Computed values

1. TcMnO3 (space group R-3), double counting: following, kelvin: 600: PBEsol+DMFT at 600 K magnetic-ion contribution to the states at the poorer edge of that gap 68 %
2. AlNiLa2O6 (space group R32): PBEsol+DMFT at 600 K magnetic-ion contribution to the states at the poorer edge of that gap 0.0 %
3. FeLi2O3 (space group C2/m), double counting: following, kelvin: 600: PBEsol+DMFT at 600 K magnetic-ion contribution to the states at the poorer edge of that gap 45 %
4. FeBa2O4 (space group Cmce), double counting: following, kelvin: 600: PBEsol+DMFT at 600 K magnetic-ion contribution to the states at the poorer edge of that gap 38 %
5. Cr2SeS2 (space group P-1), double counting: following, kelvin: 600: PBEsol+DMFT at 600 K magnetic-ion contribution to the states at the poorer edge of that gap 37 %
6. FeCa2O4 (space group P31m), double counting: following, kelvin: 600: PBEsol+DMFT at 600 K magnetic-ion contribution to the states at the poorer edge of that gap 41 %
7. Cr2ZnSe4 (space group P63mc), double counting: following, kelvin: 600: PBEsol+DMFT at 600 K magnetic-ion contribution to the states at the poorer edge of that gap 44 %
8. Fe3Na5O8 (space group C2/m), double counting: following, kelvin: 600: PBEsol+DMFT at 600 K magnetic-ion contribution to the states at the poorer edge of that gap 25 %
9. TcK6As3O (space group P63mc), double counting: following, kelvin: 600: PBEsol+DMFT at 600 K magnetic-ion contribution to the states at the poorer edge of that gap 0.0 %
10. cubic potassium manganese trichloride: PBEsol+DMFT at 600 K magnetic-ion contribution to the states at the poorer edge of that gap 32 %
11. NiNa2IO6 (space group P1), double counting: following, kelvin: 600: PBEsol+DMFT at 600 K magnetic-ion contribution to the states at the poorer edge of that gap 46 %
12. manganic oxide (space group C2/c), double counting: following, kelvin: 600: PBEsol+DMFT at 600 K magnetic-ion contribution to the states at the poorer edge of that gap 64 %
13. CoCs3Cl5 (space group I4/mcm): PBEsol+DMFT at 600 K magnetic-ion contribution to the states at the poorer edge of that gap 69 %
14. TiMnBr5 (space group P-1): PBEsol+DMFT at 600 K magnetic-ion contribution to the states at the poorer edge of that gap 87 %
15. MnZn3Se4 (space group P-43m): PBEsol+DMFT at 600 K magnetic-ion contribution to the states at the poorer edge of that gap 0.0 %
16. ramsdellite MnO2 (space group Pnma), double counting: following, kelvin: 600: PBEsol+DMFT at 600 K magnetic-ion contribution to the states at the poorer edge of that gap 58 %
17. CrLi2I4 (space group C2/m), double counting: following, kelvin: 600: PBEsol+DMFT at 600 K magnetic-ion contribution to the states at the poorer edge of that gap 57 %
18. CrCs2Br4 (space group P4/mmm): PBEsol+DMFT at 600 K magnetic-ion contribution to the states at the poorer edge of that gap 65 %
19. La2CoTcO6 (space group P21/c), double counting: following, kelvin: 600: PBEsol+DMFT at 600 K magnetic-ion contribution to the states at the poorer edge of that gap 39 %
20. MoCoI5 (space group C2/m), double counting: following, kelvin: 600: PBEsol+DMFT at 600 K magnetic-ion contribution to the states at the poorer edge of that gap 0.0 %
21. NiKO2 (space group C2/m), double counting: following, kelvin: 600: PBEsol+DMFT at 600 K magnetic-ion contribution to the states at the poorer edge of that gap 46 %
22. VCl3 (space group R-3), double counting: following, kelvin: 600: PBEsol+DMFT at 600 K magnetic-ion contribution to the states at the poorer edge of that gap 81 %
23. barium vanadium trisulfide (space group Cmc21), double counting: following, kelvin: 600: PBEsol+DMFT at 600 K magnetic-ion contribution to the states at the poorer edge of that gap 0.0 %
24. Ba2CoInO5 (space group Imma), double counting: following, kelvin: 600: PBEsol+DMFT at 600 K magnetic-ion contribution to the states at the poorer edge of that gap 81 %
25. MoLiRb2Cl6 (space group R-3m): PBEsol+DMFT at 600 K magnetic-ion contribution to the states at the poorer edge of that gap 80 %
26. wurtzite MnO (space group P63mc): PBEsol+DMFT at 600 K magnetic-ion contribution to the states at the poorer edge of that gap 0.0 %
27. iron diiodide (space group C2/m), double counting: following, kelvin: 600: PBEsol+DMFT at 600 K magnetic-ion contribution to the states at the poorer edge of that gap 77 %
28. MnP-type iron monosulfide, double counting: following, kelvin: 600: PBEsol+DMFT at 600 K magnetic-ion contribution to the states at the poorer edge of that gap 82 %
29. MnHg2Br6 (space group P-31m): PBEsol+DMFT at 600 K magnetic-ion contribution to the states at the poorer edge of that gap 2 %
30. CaFeO3 (space group Pnma), double counting: following, kelvin: 600: PBEsol+DMFT at 600 K magnetic-ion contribution to the states at the poorer edge of that gap 0.0 %
31. TlMnCl3 (space group Pnma): PBEsol+DMFT at 600 K magnetic-ion contribution to the states at the poorer edge of that gap 5 %
32. CoTl3Cl5 (space group I4/mcm): PBEsol+DMFT at 600 K magnetic-ion contribution to the states at the poorer edge of that gap 34 %